Compound & Method & Remark & E$_f$ (vs. Ru(s), CH$_4$(g), H$_2$O(g), H$_2$(g)) [eV] \\
\hline
Ru(CH2CHCHCH2)(CO)2 adsorbed on Ru(0001) & r2SCAN+rVV10//rev-vdW-DF2 & the same calculation in rev-vdW-DF2 missed its lab check & 5.99 \\